DFT results

| crystal | symmetry | theory | field gradient Vzz (Mg) [×10²¹ V/m²] | field gradient's asymmetry (Mg) | quadrupole coupling size (Mg) [MHz] | highest NQR line (Mg) [MHz] | field gradient Vzz (Ag) [×10²¹ V/m²] | field gradient's asymmetry (Ag) |
|---|---|---|---|---|---|---|---|---|
| Ca₄MgAg | F-43m | r2SCAN meta-GGA | -0.35 | 0.00 | 1.68 | 0.504 | 6.04 | 0.00 |